DFT results

When an O atom (bonded to 2 In and 1 Ga; 3.94 Å from the defect) at interstitial H (charge -1; as a hydroxyl; nearest metals Ga at 2.4 Å, Ga at 2.6 Å, In at 2.7 Å, Ga at 2.9 Å and In at 2.9 Å) in amorphous In-Ga-O with In:Ga = 1:2 is calculated with HSE06 on r2SCAN geometries (remark: such values missed their lab check; a learned potential made the glass; metals trap two of the electrons, and in HSE06 such forms are almost never as stable as charge +1; includes a lasting rearrangement of the glass), the quadrupole coupling C_Q of ¹⁷O is 5.43 MHz. We ran r²SCAN on an O atom (bonded to 4 Zn; 3.24 Å from the defect) at an O vacancy holding one H (charge +1; as H on metal; the missing O was bonded to 1 In and 3 Zn; nearest metals In at 1.8 Å, Zn at 2.1 Å, Zn at 2.3 Å, Zn at 3.1 Å and Zn at 3.3 Å) in amorphous In-Zn-O with In:Zn = 1:1 (remark: such values missed their lab check; a learned potential made the glass; includes a lasting rearrangement of the glass) and found that its quadrupole coupling C_Q of ¹⁷O is 2.15 MHz and its field-gradient asymmetry η is 0.59. When interstitial O near the interface of Al2O3 on GaN(0001) (0.2 Å into the amorphous Al2O3 from interface 2, the N face, (000-1), of GaN against Al2O3, bonded to 3 Al at charge 0, bonded to 4 Al at charge -2) is calculated with HSE (remark: one site in one model; shallow levels aren't counted; the defect moves or rebonds away from this site; its depth differs with its charge), the stable charge with the Fermi level at the VBM of GaN is 0.00 e and the stable charge with the Fermi level at the CBM of GaN is -2 e. When monoclinic (P21/c) HfO$_2$ with S on 6.25% of the anion sites (fully relaxed Hf$_{32}$O$_{60}$S$_4$ supercell) is calculated with r2SCAN+rVV10, the mean Bader charge of Hf is 2.69 e, the mean Bader charge of O is -1.36 e and the mean Bader charge of S is -1.17 e. When an extra Rh atom in amorphous HfAl2O5 (charge -1, Fermi level at mid-gap, mean over cells' lowest sites) is calculated with HSE06 on r2SCAN geometries (remark: not checked against measurements; a learned potential made the glass; the glass settled further in some cells), the solution energy (against a free Rh atom) is -0.90 eV. We ran HSE06 on r2SCAN geometries on an O atom (bonded to 4 In; 3.06 Å from the defect) at an O vacancy holding two H (charge +2; as one H on metal and a hydroxyl; the missing O was bonded to 3 In and 1 Zn; nearest metals In at 2.1 Å, In at 2.1 Å, In at 2.6 Å, Zn at 2.9 Å and In at 3.2 Å) in amorphous In-Zn-O with In:Zn = 2:1 (remark: such values missed their lab check; a learned potential made the glass; the sign means little, as η is near 1) and found that its quadrupole coupling C_Q of ¹⁷O is 2.17 MHz. We ran harmonic transition-state theory on rev-vdW-DF2 on the reaction Co(EtCp)2* → Co(cyclo[C(CHCH3)CHCHCHCH])(EtCp)* + H* on Si-terminated CoSi2(111) precovered with 2.7 N(CH3)2 per nm² (surface cell area 1.49 nm²) (remark: this method missed its lab check on clean surfaces' barriers; may be too fast, as any rise to the separated fragments isn't counted) and found that its log10 of the forward rate constant in s⁻¹ (200 °C) is 2.0, its log10 of the forward rate constant in s⁻¹ (300 °C) is 3.9, its log10 of the forward rate constant in s⁻¹ (400 °C) is 5.3 and its log10 of the reaction probability per collision from the gas (300 °C, if the layer doesn't block it) is -3.5. We ran RPBE on rescaled r2SCAN geometries on a free-standing (111) nanofilm (thickness 1.24 nm) of TiSi$_2$ [Fddd, No. 70] (a < b < c setting, 20 atomic layers, Si-terminated on both faces with the cut 0.28 Å above the next Si layer, ordered Cl adlayer of 4.4 atoms/nm² on the top face, 300 K, current along [1-10]) (remark: not checked against measurements) and found that its ballistic conductance per width (Fermi level shifted by -0.2 eV) is 7.07 G₀/nm, its ballistic conductance per width (Fermi level shifted by -0.1 eV) is 7.03 G₀/nm, its ballistic conductance per width (Fermi level shifted by +0.1 eV) is 6.23 G₀/nm and its ballistic conductance per width (Fermi level shifted by +0.2 eV) is 5.74 G₀/nm. We ran LAK on r2SCAN geometries on an H atom (neighbours Zn at 1.73 Å (which has 4 O), Zn at 1.94 Å (4 O), In at 2.27 Å (5 O); nearest O at 2.54 and 2.55 Å) at interstitial H (charge -1; as H on metal; nearest metals Zn at 1.7 Å, Zn at 1.9 Å, In at 2.3 Å, Ga at 2.4 Å and Zn at 3.1 Å) in amorphous multicomponent oxide with In, Ga and Zn cations in a mole ratio of 5:1:3 (remark: such values missed their lab check, which had only other elements; a learned potential made the glass; usually not the lowest form at this charge; the sign means little, as η is near 1) and found that its quadrupole coupling C_Q of ²H is 0.028 MHz and its field-gradient asymmetry η is 0.94. We ran r²SCAN on a Ga atom (bonded to 4 O; 3.31 Å from the defect) at interstitial H (charge -1; as H on metal; nearest metals Ga at 1.6 Å, Zn at 1.9 Å, Ga at 3.0 Å, Ga at 3.3 Å and Ga at 3.6 Å) in amorphous Ga-Zn-O with Ga:Zn = 2:1 (remark: such values missed their lab check; a learned potential made the glass; usually not the lowest form at this charge; includes a lasting rearrangement of the glass) and found that its quadrupole coupling C_Q of ⁷¹Ga is 20.0 MHz and its field-gradient asymmetry η is 0.77. When an O vacancy (2.1 Å into the amorphous Al2O3 from the electrode's outer plane; nearest its centre are O at 2.0 Å, Al at 2.1 Å and Ti at 2.3 Å) in a stack of TiN(001)/a-Al$_2$O$_3$/TiN(001) (+5.2 O/nm²) is calculated with PBEsol on r2SCAN geometries (remark: atoms' shifts narrowly missed their lab check; one small model of the interface; the stack has a lower, rebuilt form), the initial-state O 1s binding-energy shift caused by the defect (mean over 2 atoms 3.1 Å from the defect's centre, the lower in value of 2 sorts there) is 0.11 eV, the initial-state O 1s binding-energy shift caused by the defect (one atom 3.1 Å from the defect's centre, the higher in value of 2 sorts there) is 0.35 eV, the initial-state N 1s binding-energy shift caused by the defect (one atom 3.1 Å from the defect's centre) is 0.18 eV, the initial-state O 1s binding-energy shift caused by the defect (one atom 3.2 Å from the defect's centre, the lower in value of 2 sorts there) is 0.05 eV, the initial-state O 1s binding-energy shift caused by the defect (one atom 3.2 Å from the defect's centre, the higher in value of 2 sorts there) is 0.37 eV and the initial-state Ti 2p binding-energy shift caused by the defect (one atom 3.2 Å from the defect's centre) is 0.50 eV. When the third intermediate in the aqueous cleavage of the Si-N bond of SiCl(OH)2-NHSiH3 (a cluster model of nitride with leftover Cl) by HO2⁻ (keeping its O-O bond) (3 further explicit waters, etchant at 1 mol/L, associative path; at this point: adduct) is calculated with B3LYP-D4/C-PCM, the Si-N distance (bond to the leaving group) is 1.949 Å. We ran r2SCAN ΔSCF on an O atom (neighbours Ga at 1.90 Å (which has 4 O), Zn at 1.97 Å (4 O), Zn at 1.98 Å (4 O), Zn at 2.06 Å (3 O); 2.71 Å from the defect) at an O vacancy holding one H (charge +1; as H on metal; the missing O was bonded to 4 Zn; nearest metals Zn at 2.0 Å, Zn at 2.0 Å, Zn at 2.9 Å, Zn at 2.9 Å and Zn at 3.3 Å) in amorphous multicomponent oxide with In, Ga and Zn cations in a mole ratio of 1:3:6 (remark: not checked against measurements; a learned potential made the glass; without the cell's charged background, about 0.2 eV higher per unit of positive charge) and found that its core-level O 1s binding-energy shift (relative to its element's mean in the defect-free film) is 0.62 eV. When the reaction O-H* + SiMe(NMe2)3 → O-SiMe(NMe2)2* + HNMe2 (first ligand exchange) on OH-terminated amorphous SiO$_2$ (4.1 OH nm⁻²) (1.45 nm² supercell) is calculated with r2SCAN+rVV10 (remark: one patch of a glass that a learned potential made), the length of the new Si-O bond in the product is 1.64 Å. We ran LAK on r2SCAN geometries on orthorhombic MgZnO$_2$ (Pmc2₁) doped with Al at 3.12% of the Zn sites, i.e. 6.6×10²⁰ Al per cm³ (ordered alloy, neutral dopants in a periodic supercell, undoped r2SCAN lattice parameters, without SOC) (remark: not checked against measurements) and found that its shift of the valence band edge on doping (aligned at the host's cores) is -0.004 eV, its spectral weight kept by the valence band edge is 92 %, its share of the valence band edge on Al is 0.0 %, its shift of the conduction band edge on doping (aligned at the host's cores) is -0.026 eV, its spectral weight kept by the conduction band edge is 100 % and its share of the conduction band edge on Al is 0.7 %. When a bilayer of PtSSe (Se-Pt-S from the bottom) on ZrS2 in AbC CbA stacking (sites lettered from the bottom, anions in capitals, strained to a common lattice) is calculated with DFT-LDA (remark: not checked against measurements), the energy relative to AbC AcB stacking is 71.87 meV per unit cell, the interlayer spacing between the facing atomic planes is 3.447 Å and the electrostatic potential step (vacuum above minus below) is -335.5 mV.